amorphous indium gallium zinc oxide with an atomic ratio of In:Ga:Zn = 1:4:1, Ga atom (neighbours O at 1.85, 1.85, 1.88 and 1.88 Å; nearest metal Ga at 3.02 Å; 2.41 Å from the defect) at an O vacancy holding two H (charge +1; as two H on metals; the missing O was bonded to 3 Ga and 1 Zn; nearest metals Ga at 1.8 Å, Ga at 2.0 Å, Ga at 2.4 Å, Zn at 2.5 Å and Ga at 3.5 Å) by HSE06 on r²SCAN geometries (remark: a learned potential made the glass; the structure isn't a minimum in HSE06; this form is never the stable one in HSE06) → net s spin on the atom (in its PAW sphere) -0.001 electrons, net p spin on the atom (in its PAW sphere) -0.002 electrons, net d spin on the atom (in its PAW sphere) -0.001 electrons